First-principles data

monoclinic zirconium dioxide (ZrO2) (P21/c), baddeleyite-type, a < b < c setting, β = 99°, fully relaxed uniaxial tension in the [001] direction; r2SCAN; Zr-O bond length (most elongated bond of this type) under a tensile strain of 0% 2.259 Å; Zr-O bond length (most elongated bond of this type) under a tensile strain of 1% 2.273 Å; Zr-O bond length (most elongated bond of this type) under a tensile strain of 2.5% 2.295 Å; Zr-O bond length (most elongated bond of this type) under a tensile strain of 3.8% 2.319 Å; Zr-O bond length (most elongated bond of this type) under a tensile strain of 5% 2.349 Å; Zr-O bond length (most elongated bond of this type) under a tensile strain of 6.2% 2.387 Å